Computed values

1. zinc cyanamide (ZnCN₂) in #122, free carriers (electrons): HSE06 + SOC maximum power factor divided by relaxation time at 300 K 3.7 ×10¹⁰ W/(m K² s), maximum power factor divided by relaxation time at 600 K 10 ×10¹⁰ W/(m K² s), maximum power factor divided by relaxation time at 900 K 19 ×10¹⁰ W/(m K² s)
2. Ag₂HgSnTe₃S in #8, free carriers (electrons): HSE06 + SOC maximum power factor divided by relaxation time at 300 K 3.3 ×10¹⁰ W/(m K² s), maximum power factor divided by relaxation time at 600 K 12 ×10¹⁰ W/(m K² s), maximum power factor divided by relaxation time at 900 K 23 ×10¹⁰ W/(m K² s)
3. SrZnF₄ in #88, hole-type charge carriers: r2SCAN + SOC (remark: The holes are so heavy that they may hop rather than move in bands, which the calculation assumes) maximum power factor divided by relaxation time at 300 K 8.8 ×10¹⁰ W/(m K² s), maximum power factor divided by relaxation time at 600 K 8.1 ×10¹⁰ W/(m K² s), maximum power factor divided by relaxation time at 900 K 7.5 ×10¹⁰ W/(m K² s)
4. La₂ZnO₄ in #62, hole-type charge carriers: r2SCAN + SOC maximum power factor divided by relaxation time at 300 K 12 ×10¹⁰ W/(m K² s), maximum power factor divided by relaxation time at 600 K 15 ×10¹⁰ W/(m K² s), maximum power factor divided by relaxation time at 900 K 15 ×10¹⁰ W/(m K² s)
5. RbSc(SeO₃)₂ in #186, free carriers (electrons): HSE06 + SOC maximum power factor divided by relaxation time at 300 K 38 ×10¹⁰ W/(m K² s), maximum power factor divided by relaxation time at 600 K 49 ×10¹⁰ W/(m K² s), maximum power factor divided by relaxation time at 900 K 47 ×10¹⁰ W/(m K² s)
6. PbTi(PO₄)₂ in #15, free carriers (electrons): r2SCAN + SOC maximum power factor divided by relaxation time at 300 K 12 ×10¹⁰ W/(m K² s), maximum power factor divided by relaxation time at 600 K 15 ×10¹⁰ W/(m K² s), maximum power factor divided by relaxation time at 900 K 15 ×10¹⁰ W/(m K² s)
7. La₃AuO₆ in #10, free carriers (electrons): r2SCAN + SOC maximum power factor divided by relaxation time at 300 K 6.9 ×10¹⁰ W/(m K² s), maximum power factor divided by relaxation time at 600 K 16 ×10¹⁰ W/(m K² s), maximum power factor divided by relaxation time at 900 K 24 ×10¹⁰ W/(m K² s)
8. Bi₂SnSe₄ in #166, free carriers (electrons): HSE06 + SOC maximum S²σ/τ at 900 K for abs(S) ≥ 100 μV/K 8.2 ×10¹⁰ W/(m K² s)
9. rock-salt strontium sulfide, hole-type charge carriers: HSE06 + SOC maximum S²σ/τ at 300 K for abs(S) ≥ 100 μV/K 9.2 ×10¹⁰ W/(m K² s)
10. AgCd₂GaTe₄ in #121, free carriers (electrons): HSE06 + SOC maximum power factor divided by relaxation time at 300 K 1.2 ×10¹⁰ W/(m K² s), maximum power factor divided by relaxation time at 600 K 3.3 ×10¹⁰ W/(m K² s), maximum power factor divided by relaxation time at 900 K 9.7 ×10¹⁰ W/(m K² s)
11. lanthanum niobate (LaNbO₄) in #13, hole-type charge carriers: HSE06 + SOC maximum power factor divided by relaxation time at 300 K 12 ×10¹⁰ W/(m K² s), maximum power factor divided by relaxation time at 600 K 25 ×10¹⁰ W/(m K² s), maximum power factor divided by relaxation time at 900 K 31 ×10¹⁰ W/(m K² s)
12. HfNi₃ in #166, free carriers (electrons): HSE06 + SOC maximum power factor divided by relaxation time at 300 K 1.1 ×10¹⁰ W/(m K² s), maximum power factor divided by relaxation time at 600 K 0.64 ×10¹⁰ W/(m K² s)